First-principles data

r2SCAN gives CsLuMnSe3 in Cmcm, no. 63 an average manganese spin moment with its induced spin polarisation included of 4.89 μB.
r2SCAN gives BaCuSi2P3 in P21/m, no. 11 a C44 of 19.7 GPa, a C55 of 31.4 GPa, a C66 of 36.5 GPa, a C15 of 7.6 GPa, a C25 of 4.0 GPa and a C35 of 2.7 GPa.
r2SCAN+rVV10 predicts that C17H11LaO11 in P-1 has a Pugh's ductility index (B/G) of 1.85, a compressional wave velocity of 4.09 km s⁻¹, a sound velocity v_T (shear mode) of 2.29 km s⁻¹, an average sound velocity of 2.55 km s⁻¹, a Debye temp. of 354 K and a minimum lattice thermal conductivity of 1.0 W/m-K.
r2SCAN predicts that NbW2Ir3 in P4/mmm has a plasma energy of 7.13 eV, an rms Fermi velocity ⟨v_F²⟩^(1/2) of 7.52 ×10⁵ m/s, an interconnect figure of merit ρλ of 7.57 ×10⁻¹⁶ Ω m², a minimum unscreened plasma frequency of 5.53 eV, a maximum Drude plasma frequency of 7.80 eV and a best-axis ρλ of 6.18 ×10⁻¹⁶ Ω m².
r2SCAN+rVV10 predicts that C18H15BrNO3P in P-1 has an E above hull of 218 meV per atom, an atomisation energy per atom of 5.13 eV per atom and a mass density of 1.59 g/cm3.
r2SCAN predicts that Zr4Ga2CN in P-3m1, no. 164 has an imaginary part of the interband dielectric function at 3 eV of 12 and an imaginary part of the interband dielectric function at 5 eV of 8.4.
r2SCAN+rVV10 predicts that C5H7N5O6 in P-1, no. 2 has a m*_DOS (electrons) of 2.0 m₀, an effective density of states in the conduction band at 300 K of 7e+19 cm^-3, an E_CB2 − E_CB1 of 0.23 eV, a hole effective mass of 6.7 m₀, a hole DOS effective mass of 6.4 m₀ and an effective valence band density of states (300 K) of 4.1e+20 cm^-3.
r2SCAN+rVV10 predicts that LiY2AgTe4 in P2/m, no. 10 has a Bader volume averaged over Li sites of 4.3 Å³, a Bader volume averaged over Ag sites of 20.8 Å³, a Bader volume averaged over Y sites of 16.4 Å³ and a Bader volume averaged over Te sites of 42.8 Å³.
r2SCAN predicts that La3Mg3Ni2 in C2/m, no. 12 has an average Bader charge of La of 0.92 e, an average Bader charge of Mg of 0.30 e and an average Bader charge of Ni of -1.84 e.
r2SCAN + SOC gives CsLaNb2O7 in P4/mmm a r²SCAN bandgap including SOC of 2.08 eV.
r2SCAN+U predicts that Ba2Cu2IrO6 in C2/m, no. 12 has an average Bader charge of Ba of 1.59 e, an average Bader charge of Cu of 0.74 e, an average Bader charge of Ir of 2.13 e and an average Bader charge of O of -1.13 e.
r2SCAN gives Sr2NiPd3Sb4 in P-4m2, no. 115 an imaginary part of the interband dielectric function at 3 eV of 6.6 and an imaginary part of the interband dielectric function at 5 eV of 8.4.
r2SCAN gives K3Sn(HF2)F6 in C2/c, no. 15 a mass density of 3.09 g/cm3.
r2SCAN predicts that monoclinic Co3Se4 has a CIE L* of 75, a CIE 1976 a* coordinate of -1, a b* (CIELAB color) of 4 and a chroma in the CIE L*a*b* colour space of 4.
r2SCAN gives La3Mg3In8 in Immm a shortest In–In distance of 2.87 angstrom, a minimum Mg–In interatomic distance of 2.92 angstrom and a minimum La–In interatomic distance of 3.42 angstrom.
r2SCAN gives ScTi2Zn6 in P6/mmm, no. 191 an interband ε_2 averaged over 800–2500 nm of 30.
r2SCAN+rVV10 gives Ra3Mg2Sb4 in C2/m, no. 12 a plasma energy of 0.70 eV, an rms Fermi velocity ⟨v_F²⟩^(1/2) of 2.73 ×10⁵ m/s, an interconnect figure of merit ρλ of 305 ×10⁻¹⁶ Ω m², a minimum unscreened plasma frequency of 0.21 eV, a maximum Drude plasma frequency of 0.92 eV and a best-axis ρλ of 184 ×10⁻¹⁶ Ω m².
r2SCAN gives Ni2AuAl in P4/mmm, no. 123 a Bader volume averaged over Ni sites of 12.5 Å³, a Bader volume averaged over Au sites of 19.9 Å³ and a Bader volume averaged over Al sites of 6.0 Å³.
r2SCAN gives CeCuSi in P63/mmc, no. 194 a resistivity–mean free path product along the worst axis of 124 ×10⁻¹⁶ Ω m² and a spin polarization of the current of -1 %.
r2SCAN gives LiEu2Al(CN2)4 in C2/c a spontaneous magnetization of 0.74 T.
r2SCAN shifted to the HSE06 gap gives TlBa2InO5 in Ima2, no. 46 a long-wavelength limit of the optical refractive index n_∞ of 2.13, an optical permittivity ε_opt of 4.53, an index of refraction at 589 nm of 2.33, a birefringence Δn at long wavelengths of 0.226, a birefringence at 589 nm of 0.297 and a photon energy hν at the 1 per micron onset of direct absorption of 2.29 eV.
r2SCAN predicts that Sc6Ru5 in Immm, no. 71 has an average Bader charge of Sc of 1.44 e and an average Bader charge of Ru of -1.73 e.
r2SCAN gives LaMgPd2Si2 in P-3m1, no. 164 a V_zz(La) of -2.21 ×10²¹ V/m², an EFG asymmetry parameter η at the La site of 0.00, a magnitude of e²qQ/h at the La site of 11.0 MHz, a highest zero-field quadrupole resonance frequency of the La nuclei of 2.36 MHz, a V_zz(Mg) of 0.81 ×10²¹ V/m² and an EFG asymmetry parameter η at the Mg site of 0.00.
r2SCAN gives Ba2ZrVS6 in Fm-3m a minimum V–S interatomic distance of 2.37 angstrom, a minimum Zr–S interatomic distance of 2.51 angstrom and a minimum Ba–S interatomic distance of 3.45 angstrom.
r2SCAN gives YNiZn2 in Cmcm, no. 63 a minimum Ni–Zn interatomic distance of 2.40 angstrom and a minimum Y–Ni interatomic distance of 2.94 angstrom.
r2SCAN gives LiSrLaS3 in Pnma, no. 62 a m_e* of 0.88 m₀.
r2SCAN gives CaMg4Au in Pmma, no. 51 a real part of the relative permittivity at 633 nm of -17 and an imaginary part of the dielectric constant at a wavelength of 633 nm of 15.
r2SCAN gives TaNi9Sn2 in P4/mmm, no. 123 an imaginary part of the interband dielectric function at 3 eV of 15 and an imaginary part of the interband dielectric function at 5 eV of 8.1.
r2SCAN predicts that NaO2 in Pbca, no. 61 has a compression modulus of 37 GPa.
r2SCAN+rVV10 predicts that CsCl-type TlI in Pm-3m, no. 221 has a m_e* of 0.35 m₀.
r2SCAN+rVV10 gives Rb2TlCl3 in Immm a C11 of 31.6 GPa, a C12 of 5.8 GPa, a C13 of 24.5 GPa, a C22 of 50.2 GPa, a C23 of 5.7 GPa and a C33 of 31.6 GPa.
r2SCAN+U gives K3LiPu2O9 in P-3m1 an average Bader charge of K of 0.86 e, an average Bader charge of Li of 0.93 e, an average Bader charge of Pu of 2.72 e and an average Bader charge of O of -0.99 e.